Computed values

formula, symmetry, case, method, remark, result
BaAuIn2Ge, I4mm, "neutral In-on-Au antisite, 25-atom cell, from the pure elements", HSE06 hybrid DFT, doubtful: it includes the strain energy of another functional's geometry, E_f 0.90 eV
Ag2Zn8Ga, C2/m, -, r2SCAN meta-GGA, -, cell length a 13.71 angstrom; unit-cell parameter b 3.796 angstrom; c-axis length 6.533 angstrom; crystal density 8.049 g/cc; ⟨dNN⟩ 2.617 angstrom; cell angle beta (conventional cell) 101.2 °
La2AgF8, C2/m, "Ca substituting for La, 1 in 6", optB88-vdW, -, substitution energy E_sub 3.61 eV
Sc4BiSe3, Pmmm, "neutral Se vacancy (site 1 of 2), 32-atom cell, from the pure elements", DFT-LDA, doubtful: it includes the strain energy of another functional's geometry, E_f 4.44 eV
Ta3Mo2Fe(101), P4/mmm, 9.0 Å slab, HSE06 hybrid DFT, -, electronic density of states near the Fermi level (within about 0.2 eV) 0.520 states/eV per atom; spin polarisation near the Fermi level -6.78 %; largest local magnetic moment (spin contribution) 2.783 μB
Hf8C3N3S2, P-3m1, "neutral C-on-S antisite defect (C_S), cell size N_atoms = 48", r²SCAN+D3(BJ), -, electronic density of states near the Fermi level (within about 0.4 eV) 0.245 states/eV per atom
Mg2AgAlS4, I-42m, -, HSE12s, -, calculated direct band gap 3.844 eV
Sr3AsP, P3m1, -, r2SCAN meta-GGA, -, electron band mass 0.45 m_e
TiCo3, -, "(0001) film, about 8 Å thick, with Ta for the outermost Ti", BEEF-vdW, -, electronic density of states near the Fermi level (within about 0.2 eV) 0.793 states/eV per atom; spin polarisation near the Fermi level -71.28 %; largest local magnetic moment (spin contribution) 1.207 μB
BaPd6Ge4, P-6m2, "Sn at the Ge position (Sn_Ge) (9-fold site), 1 in every 12 substituted", HSE06 hybrid DFT, doubtful: it includes the strain energy of another functional's geometry, substitution energy E_sub -0.04 eV
MgLa2Zn(110), Fm-3m, 8.0 Å slab, r²SCAN+D3(BJ)-ATM, -, surface energy 0.89 J/m2
SrS2, C2/c, "(010) surface, 9.0 Å film", GGA-PBEsol, -, surface energy 0.73 J/m2
Hg4SSe3, P3m1, "P at the S position (P_S), 1 in every 4 substituted", PET-MAD-S 1.6 (machine-learned potential), -, substitution energy E_sub 1.04 eV
SnSi7C8, Pmm2, -, r2SCAN meta-GGA, -, calculated largest eigenvalue gap in the neighborhood of the Fermi level 1.280 eV; calculated ε(lowest unoccupied) − ε(highest occupied) 1.280 eV
Ga2SeS, Pm, "two-dimensional crystal, 2 layers thick", DFT-LDA, -, electron band mass 0.17 m_e
TiMnGaC, P6_3mc, -, GGA-PBEsol, -, cell length a 2.952 angstrom; c-axis length 12.50 angstrom; crystal density 6.494 g/cc; ⟨dNN⟩ 2.134 angstrom; minimum atomic pair distance r_min 1.918 angstrom
BaCuNiF6, C2, -, GGA-PBEsol, -, volume per atom 15.0 Å³/atom
La2PdAs(001), Cmcm, 6.5 Å slab, HSE06 hybrid DFT, -, calculated bandgap 0.00 eV
PdNi4In, F-43m, "Al at the In position (Al_In), 1 in every 4 substituted", r2SCAN meta-GGA, -, electronic density of states near the Fermi level (within about 0.4 eV) 1.040 states/eV per atom
Ta4NbC5, I4/m, -, SevenNet-l3i5 (machine-learned potential), -, B0 321 GPa
Al5P4Sb, Cm, "neutral Al vacancy defect (Vac_Al) (site 3 of 5), 50-atom simulation cell, with respect to the elemental phases", HSE06 hybrid DFT, -, E_f 3.47 eV
HgZn4S3Te2(010), Cm, 8.1 Å slab, PET-OMat-S (machine-learned potential), -, surface energy 0.20 J/m2
SrMnSi, P4/nmm, "(100) surface, 7.9 Å film", GGA-PBEsol, -, ⟨dNN⟩ 2.574 angstrom; slab thickness between the outermost nuclei 6.221 angstrom; minimum atomic pair distance r_min 2.267 angstrom
Ca2Rh3CuSb4, P-4m2, "neutral Sb vacancy defect (Vac_Sb) (site 1 of 3), 30-atom simulation cell, with respect to the elemental phases", MACE-MPA-0 (machine-learned potential), -, E_f 1.38 eV
ScInS2(11-20), P6_3/mmc, 9.2 Å slab, AM05, doubtful: it includes the strain energy of another functional's geometry, surface energy 0.61 J/m2
LaCoC, P21/c, "(010) surface, 9.3 Å film", PET-OMat-S (machine-learned potential), -, surface energy 1.09 J/m2
Zr3C2Sn MAX phase, -, "neutral C vacancy defect (Vac_C), cell size N_atoms = 36", r2SCAN meta-GGA, -, electronic density of states near the Fermi level (within about 0.4 eV) 0.349 states/eV per atom
InGaSSe, Pmn21, "(100) surface, 3.9 Å film", GGA-PBEsol, -, conduction band minimum below the vacuum level 4.50 eV
BaAu2ZnIn, I-4m2, -, r2SCAN meta-GGA, -, cell length a 4.534 angstrom; c-axis length 12.01 angstrom; crystal density 9.570 g/cc; ⟨dNN⟩ 2.908 angstrom; minimum atomic pair distance r_min 2.757 angstrom
Y5Se5S2, C2/m, "Te at the S position (Te_S), 1 in every 6 substituted", DFT-LDA, -, electronic density of states near the Fermi level (within about 0.4 eV) 0.214 states/eV per atom
Pt4Ag5, I4/mmm, "neutral Pt-on-Ag antisite defect (Pt_Ag) (next to 6 Ag and 6 Pt), cell size N_atoms = 27", r²SCAN+SOC, -, electronic density of states near the Fermi level (within about 0.4 eV) 0.664 states/eV per atom
BaSr3O8, Pmm2, -, MGGAC, -, hole effective mass mh* harmonically averaged over directions 2.303 m_e; median of the energy distribution of optical transitions 10.63 eV